Relaxed structures from a DFT study of C substituting for Si at the coincidence interface of Si-terminated CoSi2(111) with two sheets of graphene

They can include metastable forms and reference structures, such as a clean host or a free molecule. Learned potentials proposed many of the starting structures, and made any amorphous part.

A periodic cell (C85Co36Si71), relaxed in r2SCAN+rVV10 with the first 69 atoms held:
192
Lattice="5.6295 9.7506 0 -11.259 0 0 0 0 20.6422" pbc="T T T"
C -9.938 0.454 15.361
C -2.432 0.453 15.366
C -4.844 0.918 15.366
C -1.091 0.918 15.361
C -7.257 1.382 15.364
C -3.504 1.382 15.369
C -9.669 1.847 15.358
C -5.916 1.847 15.364
C -8.33 2.31 15.364
C -0.823 2.311 15.358
C -3.235 2.775 15.366
C 0.517 2.775 15.361
C -5.648 3.239 15.358
C -1.894 3.239 15.364
C -8.061 3.704 15.366
C -4.308 3.704 15.361
C -6.72 4.168 15.361
C 0.786 4.169 15.366
C -1.627 4.632 15.364
C 2.126 4.632 15.369
C -4.04 5.097 15.358
C -0.287 5.098 15.364
C -6.452 5.561 15.358
C -2.7 5.56 15.364
C -5.112 6.025 15.361
C 2.394 6.025 15.366
C -0.019 6.489 15.358
C 3.735 6.489 15.364
C -2.432 6.954 15.366
C 1.321 6.954 15.361
C -4.844 7.419 15.366
C -1.091 7.419 15.361
C -3.504 7.883 15.369
C 4.002 7.883 15.364
C -5.916 8.348 15.364
C 1.59 8.347 15.358
C -0.823 8.812 15.358
C 2.929 8.811 15.364
C -3.236 9.276 15.366
C 0.517 9.275 15.361
C -1.895 9.74 15.364
C 5.611 9.74 15.358
Si -9.134 0.296 18.769
Si -5.378 0.299 18.769
Si -1.629 0.3 18.769
Si -3.504 3.547 18.769
Si 0.252 3.55 18.769
Si -7.258 3.551 18.769
Si -5.378 6.8 18.769
Si -1.629 6.801 18.769
Si 2.125 6.797 18.769
Co -9.133 2.464 19.424
Co -5.382 2.466 19.424
Co -1.626 2.467 19.424
Co -7.255 5.717 19.424
Co -3.503 5.714 19.424
Co 0.248 5.716 19.424
Co -5.382 8.966 19.424
Co -1.626 8.968 19.424
Co 2.126 8.964 19.424
Si -7.257 1.382 20.189
Si -3.504 1.382 20.186
Si 0.249 1.382 20.189
Si -5.38 4.632 20.189
Si -1.627 4.632 20.189
Si 2.126 4.632 20.186
Si -3.504 7.883 20.186
Si 0.249 7.883 20.189
Si 4.002 7.883 20.189
Si -9.141 2.465 1.063
Si -5.377 2.466 1.063
Si -1.628 2.466 1.053
Si -7.256 5.717 1.081
Si -3.499 5.71 1.063
Si 0.245 5.712 1.063
Si -5.384 8.973 1.064
Si -1.628 8.966 1.063
Si 2.128 8.972 1.063
Co -7.259 1.388 1.84
Co -3.504 1.384 1.841
Co 0.246 1.385 1.848
Co -1.626 4.63 1.849
Co -3.507 7.881 1.838
Co 0.253 7.881 1.84
Co -5.36 4.623 1.881
Co 2.108 4.623 1.878
Co 4.002 7.906 1.881
Si -9.129 0.297 2.57
Si -5.39 0.296 2.567
Si -1.631 0.315 2.623
Si -3.493 3.541 2.623
Si 0.24 3.544 2.622
Si -7.256 3.551 2.575
Si -5.38 6.801 2.575
Si -1.627 6.807 2.57
Si 2.126 6.799 2.576
Si -7.267 1.373 4.138
Si -3.558 1.352 4.083
Si 0.275 1.364 4.094
Si -1.63 4.661 4.096
Si -3.505 7.881 4.138
Si 0.236 7.878 4.138
Si -5.324 4.593 4.184
Si 2.066 4.598 4.183
Si 3.996 7.95 4.183
Co -9.143 0.294 4.878
Co -5.394 0.292 4.877
Co -7.26 3.543 4.881
Co -5.385 6.798 4.882
Co -1.635 6.792 4.878
Co 2.119 6.801 4.881
Co -1.641 0.537 4.992
Co -3.308 3.42 4.992
Co 0.062 3.44 4.994
C -1.61 2.479 5.051
Si -5.384 2.458 5.65
Si -7.263 5.712 5.645
Si -3.506 5.707 5.649
Si -5.39 8.97 5.649
Si 2.117 8.968 5.649
Si -9.137 2.46 5.651
Si 0.242 5.715 5.652
Si -1.638 8.96 5.654
Co -1.629 2.465 6.914
Si -1.635 0.211 7.238
Si -9.128 0.289 7.179
Si -5.402 0.289 7.178
Si -7.262 3.531 7.185
Si -3.583 3.589 7.239
Si 0.321 3.593 7.244
Si -5.375 6.804 7.185
Si -1.633 6.81 7.178
Si 2.109 6.805 7.184
Co -9.144 2.474 7.949
Co -5.38 2.474 7.946
Co -7.263 5.713 7.932
Co -3.519 5.701 7.946
Co 0.252 5.705 7.949
Co -5.403 8.963 7.945
Co -1.635 8.962 7.942
Co 2.131 8.964 7.945
Si -3.497 1.388 8.42
Si 0.229 1.389 8.419
Si -1.632 4.621 8.427
Si -7.262 1.378 8.605
Si -5.424 4.651 8.593
Si 2.158 4.652 8.594
Si 3.994 7.838 8.598
Si -3.512 7.88 8.596
Si 0.242 7.883 8.6
C -6.197 0.369 11.988
C -2.445 0.369 11.97
C -8.611 0.835 11.987
C -4.857 0.834 11.98
C -7.27 1.299 11.985
C 0.237 1.298 11.975
C -9.682 1.763 11.983
C -2.177 1.763 11.958
C -4.59 2.227 11.977
C -0.836 2.227 11.959
C -7.001 2.692 11.988
C -3.25 2.692 11.964
C -9.414 3.156 11.982
C -5.661 3.155 11.989
C -8.074 3.621 11.989
C -0.567 3.62 11.962
C -2.981 4.085 11.97
C 0.773 4.084 11.976
C -5.393 4.549 11.99
C -1.64 4.549 11.967
C -7.806 5.014 11.993
C -4.052 5.014 11.986
C -6.466 5.478 11.996
C 1.04 5.478 11.986
C -1.372 5.943 11.982
C 2.381 5.942 11.99
C -3.784 6.406 11.989
C -0.032 6.406 11.99
C -6.197 6.87 11.989
C -2.444 6.871 11.989
C -4.857 7.334 11.99
C 2.648 7.335 11.987
C 0.236 7.799 11.995
C 3.989 7.799 11.981
C -2.176 8.264 11.995
C 1.577 8.264 11.99
C -4.589 8.728 11.99
C -0.837 8.728 11.996
C -3.249 9.192 11.991
C 4.258 9.193 11.977
C -5.661 9.656 11.983
C 1.845 9.656 11.98

A periodic cell (C85Co36Si71), relaxed in r2SCAN+rVV10 with the first 69 atoms held:
192
Lattice="5.6295 9.7506 0 -11.259 0 0 0 0 20.6422" pbc="T T T"
C -9.938 0.454 15.361
C -2.432 0.453 15.366
C -4.844 0.918 15.366
C -1.091 0.918 15.361
C -7.257 1.382 15.364
C -3.504 1.382 15.369
C -9.669 1.847 15.358
C -5.916 1.847 15.364
C -8.33 2.31 15.364
C -0.823 2.311 15.358
C -3.235 2.775 15.366
C 0.517 2.775 15.361
C -5.648 3.239 15.358
C -1.894 3.239 15.364
C -8.061 3.704 15.366
C -4.308 3.704 15.361
C -6.72 4.168 15.361
C 0.786 4.169 15.366
C -1.627 4.632 15.364
C 2.126 4.632 15.369
C -4.04 5.097 15.358
C -0.287 5.098 15.364
C -6.452 5.561 15.358
C -2.7 5.56 15.364
C -5.112 6.025 15.361
C 2.394 6.025 15.366
C -0.019 6.489 15.358
C 3.735 6.489 15.364
C -2.432 6.954 15.366
C 1.321 6.954 15.361
C -4.844 7.419 15.366
C -1.091 7.419 15.361
C -3.504 7.883 15.369
C 4.002 7.883 15.364
C -5.916 8.348 15.364
C 1.59 8.347 15.358
C -0.823 8.812 15.358
C 2.929 8.811 15.364
C -3.236 9.276 15.366
C 0.517 9.275 15.361
C -1.895 9.74 15.364
C 5.611 9.74 15.358
Si -9.134 0.296 18.769
Si -5.378 0.299 18.769
Si -1.629 0.3 18.769
Si -3.504 3.547 18.769
Si 0.252 3.55 18.769
Si -7.258 3.551 18.769
Si -5.378 6.8 18.769
Si -1.629 6.801 18.769
Si 2.125 6.797 18.769
Co -9.133 2.464 19.424
Co -5.382 2.466 19.424
Co -1.626 2.467 19.424
Co -7.255 5.717 19.424
Co -3.503 5.714 19.424
Co 0.248 5.716 19.424
Co -5.382 8.966 19.424
Co -1.626 8.968 19.424
Co 2.126 8.964 19.424
Si -7.257 1.382 20.189
Si -3.504 1.382 20.186
Si 0.249 1.382 20.189
Si -5.38 4.632 20.189
Si -1.627 4.632 20.189
Si 2.126 4.632 20.186
Si -3.504 7.883 20.186
Si 0.249 7.883 20.189
Si 4.002 7.883 20.189
Si -9.129 2.467 1.063
Si -5.376 2.469 1.057
Si -1.641 2.469 1.057
Si -7.224 5.697 1.075
Si -3.507 5.71 1.062
Si 0.226 5.707 1.073
Si -5.381 8.96 1.06
Si -1.631 8.968 1.067
Si 2.12 8.981 1.071
Co -7.253 1.389 1.843
Co 0.244 1.379 1.82
Co 2.133 4.634 1.834
Co -3.509 7.878 1.842
Co 0.242 7.883 1.847
Co 4.006 7.875 1.835
Co -3.511 1.404 1.868
Co -5.344 4.61 1.903
Co -1.66 4.618 1.887
Si -1.63 0.294 2.546
Si 0.253 3.547 2.541
Si -9.131 0.297 2.564
Si -5.387 0.297 2.591
Si -7.258 3.551 2.6
Si -5.381 6.796 2.596
Si -1.636 6.801 2.593
Si 2.122 6.8 2.564
Si -3.499 3.534 2.717
Si -7.296 1.384 4.127
Si -3.533 1.386 4.144
Si 0.268 1.36 4.093
Si 2.144 4.64 4.136
Si 3.998 7.85 4.135
Si -3.534 7.894 4.136
Si -5.338 4.608 4.19
Si -1.66 4.632 4.169
Si 0.209 7.892 4.15
Co -1.643 0.267 4.836
Co 0.264 3.556 4.827
Co -9.154 0.302 4.875
Co -5.419 0.315 4.903
Co -7.245 3.547 4.915
Co -5.388 6.764 4.913
Co -1.678 6.799 4.905
Co 2.103 6.807 4.862
Co -3.457 3.496 5.286
Si -1.504 2.387 5.474
Si -5.442 2.435 5.616
Si -9.144 2.48 5.631
Si 0.229 5.727 5.617
Si -5.405 8.959 5.629
Si 2.091 8.965 5.635
Si -7.3 5.724 5.678
Si -3.516 5.75 5.697
Si -1.664 8.975 5.652
Si -1.714 0.347 7.139
Si 0.161 3.59 7.124
C -3.168 4.109 7.056
Si -9.211 0.341 7.162
Si -5.43 0.431 7.201
Si -7.175 3.58 7.234
Si -5.462 6.87 7.208
Si -1.72 6.888 7.208
Si 2.051 6.854 7.155
Co -2.007 2.676 7.626
Co -4.618 3.082 7.629
Co -9.191 2.556 7.914
Co 0.164 5.758 7.902
Co 2.027 9.024 7.935
Co -5.474 9.054 7.905
Co -1.656 9.05 7.948
Co -3.627 5.667 7.981
Co -7.368 5.765 7.976
Si 0.094 1.496 8.478
Si -1.657 4.718 8.536
Si 2.016 4.711 8.524
Si -3.536 1.347 8.593
Si -7.454 1.385 8.617
Si -3.586 7.933 8.589
Si 0.195 7.893 8.555
Si 3.909 7.941 8.561
Si -5.569 4.848 8.752
C -6.204 0.442 11.994
C -2.451 0.443 11.987
C -8.618 0.907 11.995
C -4.864 0.906 11.99
C -7.277 1.371 11.992
C 0.23 1.371 11.989
C -9.689 1.836 11.992
C -2.183 1.836 11.982
C -4.596 2.3 11.991
C -0.843 2.3 11.98
C -7.009 2.765 11.995
C -3.256 2.765 11.986
C -5.668 3.228 11.999
C 1.838 3.228 11.987
C -8.081 3.694 11.995
C -0.574 3.693 11.976
C -2.988 4.158 11.989
C 0.765 4.157 11.982
C -5.4 4.622 12.008
C -1.647 4.622 11.98
C -7.813 5.087 12.002
C -4.059 5.087 12.006
C -6.474 5.551 12.012
C 1.033 5.55 11.988
C -1.379 6.015 11.99
C 2.373 6.015 11.994
C -3.791 6.479 12.004
C -0.039 6.478 11.992
C -6.204 6.943 12.004
C -2.451 6.943 11.997
C -4.864 7.407 12.003
C 2.641 7.408 11.992
C 0.229 7.872 11.994
C 3.982 7.872 11.992
C -2.183 8.337 11.998
C 1.57 8.336 11.995
C -4.597 8.8 12
C -0.844 8.801 11.997
C -3.256 9.265 11.998
C 4.251 9.265 11.99
C 1.838 9.728 11.992
C 5.591 9.729 11.997

A periodic cell (C85Co36Si71), relaxed in r2SCAN+rVV10 with the first 69 atoms held:
192
Lattice="5.6295 9.7506 0 -11.259 0 0 0 0 20.6422" pbc="T T T"
C -9.938 0.454 15.361
C -2.432 0.453 15.366
C -4.844 0.918 15.366
C -1.091 0.918 15.361
C -7.257 1.382 15.364
C -3.504 1.382 15.369
C -9.669 1.847 15.358
C -5.916 1.847 15.364
C -8.33 2.31 15.364
C -0.823 2.311 15.358
C -3.235 2.775 15.366
C 0.517 2.775 15.361
C -5.648 3.239 15.358
C -1.894 3.239 15.364
C -8.061 3.704 15.366
C -4.308 3.704 15.361
C -6.72 4.168 15.361
C 0.786 4.169 15.366
C -1.627 4.632 15.364
C 2.126 4.632 15.369
C -4.04 5.097 15.358
C -0.287 5.098 15.364
C -6.452 5.561 15.358
C -2.7 5.56 15.364
C -5.112 6.025 15.361
C 2.394 6.025 15.366
C -0.019 6.489 15.358
C 3.735 6.489 15.364
C -2.432 6.954 15.366
C 1.321 6.954 15.361
C -4.844 7.419 15.366
C -1.091 7.419 15.361
C -3.504 7.883 15.369
C 4.002 7.883 15.364
C -5.916 8.348 15.364
C 1.59 8.347 15.358
C -0.823 8.812 15.358
C 2.929 8.811 15.364
C -3.236 9.276 15.366
C 0.517 9.275 15.361
C -1.895 9.74 15.364
C 5.611 9.74 15.358
Si -9.134 0.296 18.769
Si -5.378 0.299 18.769
Si -1.629 0.3 18.769
Si -3.504 3.547 18.769
Si 0.252 3.55 18.769
Si -7.258 3.551 18.769
Si -5.378 6.8 18.769
Si -1.629 6.801 18.769
Si 2.125 6.797 18.769
Co -9.133 2.464 19.424
Co -5.382 2.466 19.424
Co -1.626 2.467 19.424
Co -7.255 5.717 19.424
Co -3.503 5.714 19.424
Co 0.248 5.716 19.424
Co -5.382 8.966 19.424
Co -1.626 8.968 19.424
Co 2.126 8.964 19.424
Si -7.257 1.382 20.189
Si -3.504 1.382 20.186
Si 0.249 1.382 20.189
Si -5.38 4.632 20.189
Si -1.627 4.632 20.189
Si 2.126 4.632 20.186
Si -3.504 7.883 20.186
Si 0.249 7.883 20.189
Si 4.002 7.883 20.189
Si -9.136 2.463 1.067
Si -5.379 2.459 1.067
Si -1.632 2.463 1.068
Si -7.261 5.72 1.067
Si -3.504 5.715 1.067
Si 0.244 5.724 1.07
Si -5.385 8.963 1.068
Si -1.623 8.957 1.071
Si 2.124 8.964 1.072
Co -7.256 1.373 1.842
Co 0.246 1.38 1.846
Co -5.38 4.632 1.836
Co -1.631 4.632 1.845
Co 2.118 4.637 1.84
Co -3.506 7.879 1.843
Co -3.505 1.38 1.852
Co 0.256 7.886 1.864
Co 4 7.882 1.854
Si -7.26 3.547 2.541
Si -9.137 0.294 2.575
Si -5.379 0.301 2.612
Si -1.629 0.297 2.585
Si -3.507 3.55 2.585
Si 0.244 3.548 2.574
Si -5.38 6.796 2.584
Si -1.626 6.8 2.58
Si 2.128 6.798 2.612
Si -7.273 1.347 4.135
Si 0.226 1.364 4.141
Si -5.406 4.613 4.126
Si -1.648 4.629 4.142
Si 2.092 4.629 4.133
Si -3.513 7.861 4.141
Si -3.508 1.384 4.152
Si 0.273 7.892 4.172
Si 4.005 7.871 4.153
Co -7.3 3.519 4.829
Co -9.15 0.267 4.88
Co -5.379 0.329 4.939
Co -1.643 0.285 4.898
Co 0.217 3.544 4.88
Co -3.53 3.553 4.897
Co -5.387 6.768 4.896
Co -1.618 6.8 4.88
Co 2.155 6.778 4.939
Si -9.196 2.425 5.605
Si -3.483 5.724 5.639
Si -5.406 2.499 5.668
Si -1.651 2.455 5.651
Si -7.237 5.67 5.667
Si 0.247 5.71 5.656
Si -5.397 8.943 5.651
Si -1.629 8.96 5.656
Si 2.117 8.956 5.674
Si -7.435 3.439 7.03
Si -9.162 0.264 7.187
Si -1.634 0.29 7.202
Si -5.384 0.389 7.233
Si 0.209 3.533 7.187
Si -3.524 3.585 7.176
Si 2.207 6.745 7.233
Si -5.356 6.756 7.175
Si -1.609 6.804 7.187
Co -9.193 2.425 7.913
Co -1.686 2.467 7.934
Co -3.527 5.697 7.947
Co 0.29 5.712 7.94
Co -5.403 8.906 7.935
Co -1.605 8.994 7.939
Co -5.515 2.886 8.002
Co -6.956 5.381 8
Co 2.123 8.961 7.959
C -5.117 4.778 8.173
Si 0.237 7.87 8.548
Si 0.199 1.349 8.593
Si -7.278 1.384 8.578
Si -3.593 1.441 8.596
Si 2.123 4.606 8.571
Si -1.603 4.662 8.588
Si 4.012 7.771 8.602
Si -3.46 7.882 8.582
C -6.245 0.442 11.982
C -2.491 0.443 11.991
C -8.658 0.907 11.987
C -4.904 0.907 11.98
C -7.317 1.371 11.976
C 0.189 1.371 11.999
C -9.73 1.836 11.994
C -2.223 1.836 11.991
C -4.637 2.3 11.971
C -0.884 2.3 11.996
C -7.049 2.765 11.97
C -3.296 2.764 11.976
C -5.709 3.229 11.963
C 1.798 3.228 11.988
C -8.121 3.693 11.975
C -0.615 3.692 11.988
C -3.029 4.157 11.97
C 0.725 4.157 11.989
C -5.44 4.622 11.96
C -1.688 4.621 11.977
C -7.853 5.086 11.971
C -4.101 5.086 11.964
C -6.512 5.55 11.965
C 0.993 5.55 11.988
C -1.419 6.015 11.983
C 2.333 6.014 11.981
C -3.832 6.478 11.972
C -0.079 6.478 11.991
C -6.244 6.942 11.973
C -2.492 6.943 11.982
C -4.905 7.407 11.977
C 2.601 7.408 11.984
C 0.189 7.872 11.992
C 3.942 7.872 11.981
C -2.224 8.337 11.988
C 1.53 8.336 11.992
C -4.637 8.8 11.989
C -0.884 8.801 11.992
C -3.297 9.265 11.989
C 4.21 9.265 11.991
C 1.798 9.729 11.989
C 5.55 9.728 11.996

A periodic cell (C85Co36Si71), relaxed in r2SCAN+rVV10 with the first 69 atoms held:
192
Lattice="5.6295 9.7506 0 -11.259 0 0 0 0 20.6422" pbc="T T T"
C -9.938 0.454 15.361
C -2.432 0.453 15.366
C -4.844 0.918 15.366
C -1.091 0.918 15.361
C -7.257 1.382 15.364
C -3.504 1.382 15.369
C -9.669 1.847 15.358
C -5.916 1.847 15.364
C -8.33 2.31 15.364
C -0.823 2.311 15.358
C -3.235 2.775 15.366
C 0.517 2.775 15.361
C -5.648 3.239 15.358
C -1.894 3.239 15.364
C -8.061 3.704 15.366
C -4.308 3.704 15.361
C -6.72 4.168 15.361
C 0.786 4.169 15.366
C -1.627 4.632 15.364
C 2.126 4.632 15.369
C -4.04 5.097 15.358
C -0.287 5.098 15.364
C -6.452 5.561 15.358
C -2.7 5.56 15.364
C -5.112 6.025 15.361
C 2.394 6.025 15.366
C -0.019 6.489 15.358
C 3.735 6.489 15.364
C -2.432 6.954 15.366
C 1.321 6.954 15.361
C -4.844 7.419 15.366
C -1.091 7.419 15.361
C -3.504 7.883 15.369
C 4.002 7.883 15.364
C -5.916 8.348 15.364
C 1.59 8.347 15.358
C -0.823 8.812 15.358
C 2.929 8.811 15.364
C -3.236 9.276 15.366
C 0.517 9.275 15.361
C -1.895 9.74 15.364
C 5.611 9.74 15.358
Si -9.134 0.296 18.769
Si -5.378 0.299 18.769
Si -1.629 0.3 18.769
Si -3.504 3.547 18.769
Si 0.252 3.55 18.769
Si -7.258 3.551 18.769
Si -5.378 6.8 18.769
Si -1.629 6.801 18.769
Si 2.125 6.797 18.769
Co -9.133 2.464 19.424
Co -5.382 2.466 19.424
Co -1.626 2.467 19.424
Co -7.255 5.717 19.424
Co -3.503 5.714 19.424
Co 0.248 5.716 19.424
Co -5.382 8.966 19.424
Co -1.626 8.968 19.424
Co 2.126 8.964 19.424
Si -7.257 1.382 20.189
Si -3.504 1.382 20.186
Si 0.249 1.382 20.189
Si -5.38 4.632 20.189
Si -1.627 4.632 20.189
Si 2.126 4.632 20.186
Si -3.504 7.883 20.186
Si 0.249 7.883 20.189
Si 4.002 7.883 20.189
Si -9.135 2.468 1.068
Si -5.382 2.468 1.067
Si -1.628 2.463 1.066
Si -7.258 5.715 1.071
Si -3.511 5.715 1.067
Si 0.253 5.715 1.067
Si -5.391 8.963 1.071
Si -1.629 8.967 1.067
Si 2.134 8.962 1.07
Co -7.258 1.383 1.846
Co -3.503 1.383 1.842
Co 0.247 1.383 1.845
Co -1.628 4.63 1.835
Co -3.513 7.884 1.841
Co 0.257 7.885 1.841
Co -5.382 4.632 1.853
Co 2.125 4.633 1.851
Co 4.001 7.873 1.865
Si -1.628 6.802 2.541
Si -9.136 0.301 2.575
Si -5.379 0.302 2.574
Si -1.628 0.296 2.581
Si -3.503 3.549 2.584
Si 0.246 3.549 2.584
Si -7.258 3.55 2.585
Si -5.38 6.795 2.611
Si 2.123 6.795 2.611
Si -7.267 1.39 4.141
Si -3.503 1.38 4.14
Si 0.229 1.38 4.143
Si -1.637 4.643 4.126
Si -3.531 7.894 4.134
Si 0.256 7.893 4.134
Si -5.384 4.614 4.152
Si 2.109 4.615 4.151
Si 3.992 7.836 4.171
Co -1.638 6.83 4.828
Co -9.159 0.307 4.881
Co -5.375 0.307 4.88
Co -1.638 0.268 4.88
Co -7.268 3.546 4.897
Co -3.494 3.548 4.897
Co 0.219 3.548 4.897
Co -5.362 6.762 4.937
Co 2.086 6.762 4.936
Si -1.637 2.42 5.638
Si -1.637 9.018 5.604
Si -9.151 2.469 5.651
Si -5.384 2.469 5.651
Si -7.267 5.705 5.672
Si -3.468 5.7 5.665
Si 0.194 5.7 5.665
Si -5.39 8.948 5.657
Si 2.115 8.948 5.655
Si -1.639 6.987 7.029
Si -9.154 0.32 7.187
Si -5.38 0.32 7.186
Si -1.637 0.257 7.187
Si -7.267 3.535 7.201
Si -3.467 3.526 7.175
Si 0.192 3.527 7.175
Si -5.308 6.734 7.23
Si 2.034 6.734 7.23
Co -9.181 2.493 7.935
Co -5.355 2.493 7.935
Co -1.637 2.47 7.946
Co -5.372 8.909 7.94
Co 2.096 8.909 7.939
Co -1.638 9.016 7.912
Co -3.082 5.6 7.997
Co -0.197 5.6 7.997
Co -7.267 5.696 7.957
C -1.641 4.309 8.169
Si -3.497 1.322 8.582
Si 0.22 1.322 8.583
Si -7.268 1.42 8.599
Si -5.29 4.658 8.594
Si 2.014 4.659 8.595
Si -3.498 7.875 8.571
Si 0.222 7.875 8.57
Si 3.991 7.876 8.556
C -6.202 0.428 11.99
C -2.449 0.429 11.99
C -8.616 0.893 11.991
C -4.862 0.893 11.991
C -7.274 1.357 11.988
C 0.232 1.357 11.993
C -9.687 1.822 11.994
C -2.181 1.822 11.985
C -4.594 2.286 11.99
C -0.841 2.286 11.984
C -7.006 2.751 11.994
C -3.253 2.75 11.981
C -5.666 3.214 11.996
C 1.841 3.214 11.991
C -8.079 3.679 11.994
C -0.573 3.679 11.973
C -2.985 4.143 11.972
C 0.767 4.142 11.982
C -5.398 4.607 11.995
C -1.645 4.607 11.965
C -7.81 5.072 11.996
C -4.057 5.072 11.984
C -6.471 5.536 11.999
C 1.036 5.535 11.984
C -1.376 6 11.97
C 2.376 6 11.991
C -3.789 6.465 11.983
C -0.037 6.464 11.981
C -6.202 6.928 11.992
C -2.449 6.929 11.978
C -4.862 7.393 11.99
C 2.644 7.393 11.991
C 0.232 7.858 11.99
C 3.985 7.857 11.988
C -2.181 8.322 11.986
C 1.572 8.322 11.995
C -4.594 8.786 11.993
C -0.841 8.786 11.99
C -3.254 9.25 11.99
C 4.253 9.251 11.99
C 1.84 9.714 11.993
C 5.593 9.714 11.996

A periodic cell (C85Co36Si71), relaxed in r2SCAN+rVV10 with the first 69 atoms held:
192
Lattice="5.6295 9.7506 0 -11.259 0 0 0 0 20.6422" pbc="T T T"
C -9.938 0.454 15.361
C -2.432 0.453 15.366
C -4.844 0.918 15.366
C -1.091 0.918 15.361
C -7.257 1.382 15.364
C -3.504 1.382 15.369
C -9.669 1.847 15.358
C -5.916 1.847 15.364
C -8.33 2.31 15.364
C -0.823 2.311 15.358
C -3.235 2.775 15.366
C 0.517 2.775 15.361
C -5.648 3.239 15.358
C -1.894 3.239 15.364
C -8.061 3.704 15.366
C -4.308 3.704 15.361
C -6.72 4.168 15.361
C 0.786 4.169 15.366
C -1.627 4.632 15.364
C 2.126 4.632 15.369
C -4.04 5.097 15.358
C -0.287 5.098 15.364
C -6.452 5.561 15.358
C -2.7 5.56 15.364
C -5.112 6.025 15.361
C 2.394 6.025 15.366
C -0.019 6.489 15.358
C 3.735 6.489 15.364
C -2.432 6.954 15.366
C 1.321 6.954 15.361
C -4.844 7.419 15.366
C -1.091 7.419 15.361
C -3.504 7.883 15.369
C 4.002 7.883 15.364
C -5.916 8.348 15.364
C 1.59 8.347 15.358
C -0.823 8.812 15.358
C 2.929 8.811 15.364
C -3.236 9.276 15.366
C 0.517 9.275 15.361
C -1.895 9.74 15.364
C 5.611 9.74 15.358
Si -9.134 0.296 18.769
Si -5.378 0.299 18.769
Si -1.629 0.3 18.769
Si -3.504 3.547 18.769
Si 0.252 3.55 18.769
Si -7.258 3.551 18.769
Si -5.378 6.8 18.769
Si -1.629 6.801 18.769
Si 2.125 6.797 18.769
Co -9.133 2.464 19.424
Co -5.382 2.466 19.424
Co -1.626 2.467 19.424
Co -7.255 5.717 19.424
Co -3.503 5.714 19.424
Co 0.248 5.716 19.424
Co -5.382 8.966 19.424
Co -1.626 8.968 19.424
Co 2.126 8.964 19.424
Si -7.257 1.382 20.189
Si -3.504 1.382 20.186
Si 0.249 1.382 20.189
Si -5.38 4.632 20.189
Si -1.627 4.632 20.189
Si 2.126 4.632 20.186
Si -3.504 7.883 20.186
Si 0.249 7.883 20.189
Si 4.002 7.883 20.189
Si -9.134 2.461 1.068
Si -5.379 2.459 1.071
Si -1.63 2.459 1.071
Si -7.257 5.713 1.067
Si -3.504 5.708 1.067
Si 0.248 5.713 1.067
Si -5.385 8.968 1.068
Si -1.624 8.97 1.067
Si 2.125 8.978 1.071
Co -5.38 4.625 1.844
Co -1.629 4.624 1.845
Co 2.125 4.629 1.844
Co -3.504 7.884 1.832
Co 0.253 7.885 1.841
Co 3.997 7.885 1.841
Co -7.257 1.379 1.851
Co -3.504 1.389 1.866
Co 0.249 1.378 1.851
Si -9.134 0.293 2.592
Si -5.38 0.297 2.601
Si -1.629 0.297 2.602
Si -7.257 3.545 2.579
Si 0.248 3.544 2.579
Si -3.505 3.553 2.621
Si -5.381 6.798 2.558
Si -1.626 6.797 2.558
Si 2.125 6.798 2.575
Si -7.274 1.363 4.148
Si 0.253 1.362 4.149
Si -5.393 4.613 4.137
Si -1.627 4.614 4.138
Si 2.119 4.61 4.137
Si -3.51 7.863 4.124
Si 0.247 7.879 4.136
Si 3.991 7.879 4.136
Si -3.51 1.399 4.174
Co -9.14 0.263 4.909
Co -5.397 0.29 4.915
Co -1.624 0.289 4.915
Co -7.261 3.525 4.889
Co 0.239 3.525 4.889
Co -5.394 6.78 4.852
Co -1.628 6.781 4.853
Co 2.119 6.792 4.879
Co -3.51 3.597 4.957
Si -9.14 2.451 5.649
Si -7.288 5.687 5.623
Si 0.266 5.688 5.622
Si -5.39 2.449 5.666
Si -1.631 2.448 5.666
Si -3.511 5.774 5.714
Si -5.392 8.946 5.657
Si -1.628 8.946 5.657
Si 2.119 8.956 5.656
Si -5.495 6.748 7.067
Si -1.528 6.748 7.069
Si -9.139 0.281 7.18
Si -5.428 0.265 7.223
Si -1.592 0.263 7.224
Si -7.273 3.516 7.198
Si -3.51 3.535 7.206
Si 0.253 3.516 7.198
Si 2.121 6.765 7.187
Co -9.14 2.402 7.931
Co -7.248 5.679 7.921
Co 0.228 5.68 7.92
Co 2.119 8.948 7.934
Co -5.368 2.479 7.957
Co -1.652 2.477 7.957
Co -5.26 8.79 8.003
Co -1.758 8.793 8.003
Co -3.512 6.471 8.118
C -3.509 8.365 8.314
Si -7.246 1.33 8.612
Si -3.511 1.335 8.569
Si 0.225 1.329 8.606
Si 2.119 4.598 8.592
Si -5.308 4.689 8.578
Si -1.713 4.689 8.583
Si 0.278 7.871 8.582
Si 3.959 7.871 8.59
C -6.214 0.411 11.985
C -2.462 0.412 11.991
C -8.628 0.876 11.979
C -4.874 0.876 11.991
C -7.287 1.34 11.982
C 0.219 1.341 11.992
C -9.699 1.805 11.992
C -2.193 1.805 11.992
C -4.607 2.269 11.991
C -0.854 2.27 11.995
C -7.018 2.734 11.991
C -3.266 2.733 11.989
C -5.679 3.197 11.994
C 1.828 3.197 11.994
C -8.091 3.662 11.993
C -0.585 3.661 11.989
C -2.998 4.126 11.979
C 0.755 4.126 11.992
C -5.411 4.59 11.987
C -1.657 4.59 11.977
C -7.823 5.056 11.992
C -4.07 5.055 11.975
C -6.483 5.52 11.987
C 1.023 5.519 11.992
C -1.389 5.984 11.975
C 2.363 5.984 11.991
C -3.802 6.448 11.958
C -0.049 6.447 11.987
C -6.214 6.912 11.975
C -2.461 6.913 11.96
C -4.874 7.377 11.961
C 2.631 7.377 11.989
C 0.219 7.841 11.988
C 3.972 7.841 11.979
C -2.194 8.306 11.964
C 1.56 8.305 11.994
C -4.606 8.769 11.966
C -0.854 8.77 11.981
C -3.266 9.234 11.965
C 4.241 9.235 11.984
C 1.828 9.698 11.993
C 5.58 9.698 11.982
